DFT results

With ωB97X-D3(BJ), we obtain for gaseous Cr(C6H6)(CO)3⁺ (doublet, cation of: (benzene)tricarbonylchromium) a lowest Hirshfeld spin population on one carbonyl ligand of 0.00 and a highest Hirshfeld spin population on one carbonyl ligand of 0.06.